| Crystal | Space group | Case | Functional | Remark | Result |
|---|---|---|---|---|---|
| SnCaBa(001) | Pnma, #62 | 9.6 Å thick | HSE06 | - | electron affinity 1.92 eV |
| MgCd3S3Te | Cm | As substituting for Te (next to 3 Cd and 1 Mg), 1 in 4 | r2SCAN | - | lattice constant a 27.91 Å; lattice constant b 4.155 Å; lattice constant c 7.353 Å; mean distance from the doped site to its 4 nearest neighbours 2.586 Å; change in volume per atom -1.671 % |
| AuPtK₅O₂ | P4/mmm, #123 | - | HSE06 | - | computed widest gap near the Fermi level 0.748 eV; computed gap between filled and empty levels 0.748 eV |
| Ba₂As | Pnma, #62 | - | OFR2 | - | density of states within about 0.4 eV of the Fermi level 0.730 states/eV per atom |
| Li₂HOCl | P4mm, #99 | neutral lithium vacancy (VLi), supercell size: 40 atoms | r2SCAN+D3(BJ) | - | mean outward shift of the defect site's first shell of neighbours 0.040 Å |
| Pt₆CaB₂ | P3̄1m, #162 | neutral boron vacancy (VB), supercell size: 27 atoms | r2SCAN | - | mean outward shift of the defect site's first shell of neighbours -0.047 Å; largest shift of a host atom 0.108 Å |
| Ir₃Si | - | (101) surface slab, about 11 Å thick, with platinum in place of the outermost iridium | optB88-vdW | doubtful: the average over energy may be far from the value at the Fermi level itself, and can even change the other way | density of states within about 0.2 eV of the Fermi level 0.803 states/eV per atom |
| PtY₈Ge₃Te₄ | R3̄m, #166 | neutral germanium vacancy (VGe), supercell size: 32 atoms | optB88-vdW | - | density of states within about 0.4 eV of the Fermi level 0.524 states/eV per atom |
| AuPdLaGe₂(100) | P4/nmm, #129 | 6.6 Å thick | HSE12 | - | work function 4.12 eV |
| tungsten tetraboride | P6₃/mmc, #194 | neutral tungsten vacancy (VW), tungsten-rich, 40 atoms/cell | SevenNet-0 (machine-learned potential) | - | formation energy 3.63 eV |
| Ag₃Pt₂Sc₃(101̄0) | P6̄2m, #189 | 18.8 Å thick | r2SCAN+SOC | - | computed band gap 0.00 eV |
| MgIr2In | Fm-3m | Ca substituting for Mg, 1 in 8 | HSEsol | - | density of states within about 0.4 eV of the Fermi level 0.244 states/eV per atom |
| SnCs₂BrI₃(100) | Immm, #71 | 5.8 Å thick | HISS | doubtful: it includes the strain energy of another functional's geometry | surface energy 0.07 J/m² |
| In₃Y₉O₂ | P3̄m1, #164 | neutral yttrium vacancy (VY) (14-fold site), 28-atom supercell, elemental reference states | HSE06 | doubtful: it includes the strain energy of another functional's geometry | formation energy 0.86 eV |
| ScY₁₂La₃ | P4/mmm, #123 | barium at the lanthanum position (BaLa) (site 2 of 2), substitution level 1/6 | PBEsol | - | density of states within about 0.4 eV of the Fermi level 1.575 states/eV per atom |
| BiLaRb₂S₄ | P2/m, #10 | neutral sulfur vacancy (VS) (next to 1 Bi and 2 La), supercell size: 32 atoms | HSE06 | - | computed widest gap near the Fermi level 1.615 eV; computed gap between filled and empty levels 1.615 eV |
| MoIr3 | P63/mmc | (10-10) surface, 9.5 Å film | r2SCAN | - | work function 4.93 eV |
| Bi₃Ni₂CoLa₉ | P3̄m1, #164 | - | r2SCAN | doubtful: the cell and its end members may not have kept one structure | energy of mixing from La3CoBi and La3NiBi in the Pm-3m structure 0.454 meV/atom |
| InCu₂Se₂S | Cc, #9 | - | r2SCAN | - | shortest distance between two atoms 2.256 Å |
| Sc₂AsSe | - | (112̄0) surface slab, ~10 Å thick ({110} of the parent cubic lattice) | HSE06 | - | computed band gap 0.00 eV |
| Zn₇HgS₈ | P3m1, #156 | neutral mercury-on-zinc antisite defect (HgZn) (site 4 of 7), supercell size: 48 atoms | r2SCAN | - | mean outward shift of the defect site's first shell of neighbours 0.186 Å; largest shift of a host atom 0.201 Å |
| Cu₆Au₅Mn(001) | Immm, #71 | 11.8 Å thick | r2SCAN | - | density of states within about 0.2 eV of the Fermi level 0.338 states/eV per atom; spin polarisation near the Fermi level -0.51 %; largest spin moment on one atom 4.186 μB |
| Ga₄Cu₄Ca₃(100) | I4̄3m, #217 | 11.2 Å thick | PBEsol | - | density of states within about 0.2 eV of the Fermi level 0.670 states/eV per atom |
| intermetallic RuAl2 | I4/mmm | Bi atom occupying an Al lattice site, 1 in 18 | SevenNet-0 (machine-learned potential) | - | substitution energy 2.87 eV |
| Cu₅Ni₄Co | C2/m, #12 | - | HSE06 | - | density of states within about 0.2 eV of the Fermi level 0.251 states/eV per atom; spin polarisation near the Fermi level -13.28 %; largest spin moment on one atom 2.048 μB |
| KBiSeTe | R3m | (11-20) surface, 8.7 Å film | LDA | - | ionization potential 4.70 eV |
| CaAgAsO4 | I-4 | (100) surface, 11.1 Å film | PBEsol | - | ionization potential 5.79 eV |
| Al₂AsSb | Pm, #6 | neutral aluminum interstitial (Alᵢ), 24-atom supercell, elemental reference states | PET-OMAD-S (machine-learned potential) | - | formation energy 1.83 eV |
| Cs₂GeI₄ | I4/mmm, #139 | neutral germanium vacancy (VGe), supercell size: 35 atoms | PBEsol | - | computed widest gap near the Fermi level 1.855 eV; computed gap between filled and empty levels 0.000 eV |
| TaCs₂ClBr₅ | I4mm, #107 | - | PBEsol | - | density of states within about 0.4 eV of the Fermi level 0.755 states/eV per atom |
| AlCoTi(100) | I4mm, #107 | 4.2 Å thick | PBEsol | - | net magnetic moment 0.50 μB per atom |
| TaBaSbO₆ | P312, #149 | - | MACE-MPA-0 (machine-learned potential) | - | bulk modulus 84 GPa |